1. Pb₂CdS₂Se (P3̄m1), neutral lead self-interstitial, 24-atom supercell, referenced to the pure elements: LAK (remark: doubtful: it includes the strain energy of another functional's geometry) defect formation energy 5.12 eV
2. InGa2P3 (P3m1), neutral P vacancy (next to 4 Ga), 24-atom cell, from the pure elements: r²SCAN defect formation energy 3.55 eV
3. Ga₅AlN₆ (Cm), neutral gallium vacancy (site 1 of 5), 24-atom supercell, referenced to the pure elements: GGA-PBE defect formation energy 6.92 eV
4. Ca₃La₃Pb₂ (R3̄m), neutral lead vacancy (site 2 of 2), 32-atom supercell, referenced to the pure elements: r²SCAN defect formation energy 3.58 eV
5. K3NdP2O8 (P21/m), neutral O vacancy (site 3 of 6), 28-atom cell, from the pure elements: MACE-MPA-0 (machine-learned potential) defect formation energy 5.19 eV
6. Y₂TeO₆ (R3̄), neutral yttrium vacancy, 36-atom supercell, referenced to the pure elements: GGA-PBEsol defect formation energy 13.78 eV
7. cubic rhenium(VI) oxide, neutral carbon interstitial, supercell of 32 atoms, under rhenium-rich conditions: GGA-PBEsol (remark: doubtful) defect formation energy 3.11 eV
8. Cd₃ZnS₄ (P4̄3m), neutral cadmium vacancy, 32-atom supercell, referenced to the pure elements: r²SCAN defect formation energy 4.43 eV
9. Hg₂SiO₄ (Fddd), neutral oxygen vacancy, 28-atom supercell, referenced to the pure elements: DFT-LDA (remark: doubtful: it includes the strain energy of another functional's geometry) defect formation energy 3.90 eV
10. In₆P₃As₂Sb (P1), neutral indium self-interstitial, 24-atom supercell, referenced to the pure elements: GGA-PBEsol (remark: doubtful) defect formation energy 2.33 eV
11. GeSi5N8 (Pm), neutral Si vacancy (site 1 of 5), 28-atom cell, from the pure elements: PET-OMat-S+D3(BJ) (machine-learned potential) defect formation energy 11.50 eV
12. Ga2PAs (R3m), neutral Ga-on-As antisite (site 2 of 2), 32-atom cell, from the pure elements: GGA-PBE (remark: doubtful: it includes the strain energy of another functional's geometry) defect formation energy 1.66 eV
13. boron monophosphide (BP) (P6̄m2), neutral boron on the phosphorus site (site 2 of 2), supercell of 36 atoms, under phosphorus-rich conditions: MACE-MPA-0 (machine-learned potential) (remark: doubtful: it includes the strain energy of another functional's geometry) defect formation energy 2.18 eV
14. ScSi₂NbO₈ (I4̄m2), neutral silicon vacancy (site 2 of 2), 36-atom supercell, referenced to the pure elements: PET-OMat-S (machine-learned potential) defect formation energy 11.35 eV
15. Sr₂Ca₂Sb₂O (Imm2), neutral strontium on the calcium site (14-fold site), 35-atom supercell, referenced to the pure elements: MACE-MPA-0 (machine-learned potential) defect formation energy 0.32 eV
16. elemental silicon (Si) (I4₁/amd), neutral monovacancy, -0.8% biaxial (001) strain, 32-atom supercell, elemental reference states: spline MEAM (force field) defect formation energy 3.49 eV; vs measured: Si (Fd-3m): vacancy formation energy = 3.6 eV (EPR)
17. BSbO₄ (I4̄), neutral boron vacancy, 24-atom supercell, referenced to the pure elements: DFT-LDA (remark: doubtful: it includes the strain energy of another functional's geometry) defect formation energy 11.31 eV
18. Zr3Se4Te2 (P3m1), neutral Te vacancy (site 1 of 2), 36-atom cell, from the pure elements: r²SCAN (remark: doubtful: it includes the strain energy of another functional's geometry) defect formation energy 3.04 eV
19. spinel trigermanium tetranitride, neutral nitrogen vacancy, supercell of 28 atoms, under nitrogen-rich conditions: PET-MAD-S 1.6 (machine-learned potential) defect formation energy 2.21 eV
20. yttrium vanadate (YVO₄) (I4₁/amd), neutral vanadium vacancy, 36-atom supercell, referenced to the pure elements: GGA-PBEsol defect formation energy 12.35 eV
21. Hf₃ZrO₈ (I4̄2m), neutral hydrogen interstitial, 24-atom supercell, referenced to the pure elements: RPBE (remark: doubtful: it includes the strain energy of another functional's geometry) defect formation energy 3.03 eV
22. Al₃GaO₆ (R3), neutral aluminum vacancy (site 1 of 3), 40-atom supercell, referenced to the pure elements: GGA-PBEsol defect formation energy 12.23 eV
23. Hf₃ZrS₈ (P3̄m1), neutral sulfur vacancy (site 2 of 4), 36-atom supercell, referenced to the pure elements: r²SCAN (remark: doubtful: it includes the strain energy of another functional's geometry) defect formation energy 3.65 eV
24. Ba₂LaTaO₆ (R3̄), neutral oxygen vacancy, 30-atom supercell, referenced to the pure elements: r²SCAN+D3(BJ) defect formation energy 6.86 eV
25. Ga₂Al₂GeO₈ (C2/m), neutral gallium vacancy, 26-atom supercell, referenced to the pure elements: MACE-MPA-0 (machine-learned potential) defect formation energy 9.06 eV
26. copper (Cu) (I4/mmm), neutral copper self-interstitial, -0.8% biaxial (001) strain, 27-atom supercell, elemental reference states: DFT-LDA (remark: doubtful: it includes the strain energy of another functional's geometry) defect formation energy 3.05 eV
27. BNbO4 (I41/amd), neutral Nb vacancy, 36-atom cell, from the pure elements: GGA-PBEsol defect formation energy 17.40 eV
28. SnPtS₄ (P3m1), neutral platinum on the sulfur site (site 4 of 4), 24-atom supercell, referenced to the pure elements: PET-OMAD-S (machine-learned potential) (remark: doubtful: it includes the strain energy of another functional's geometry) defect formation energy 2.04 eV
29. ScCu₂N₂Cl (P6̄m2), neutral chlorine vacancy, 24-atom supercell, referenced to the pure elements: r²SCAN (remark: doubtful: it includes the strain energy of another functional's geometry) defect formation energy 1.21 eV
30. CoFe (C2/m), neutral Co vacancy (14-fold site), 24-atom cell, Co-rich: GGA-PBE defect formation energy 1.67 eV
31. lithium bromide (LiBr) (I4/mmm), neutral hydrogen interstitial, 32-atom supercell at +2% equibiaxial strain parallel to (001), Br-rich growth conditions: DFT-LDA (remark: doubtful: it includes the strain energy of another functional's geometry) defect formation energy 2.25 eV
32. Li5PCl2 (P2/m), neutral Li vacancy (site 1 of 5), 32-atom cell, from the pure elements: GGA-PBE defect formation energy 1.91 eV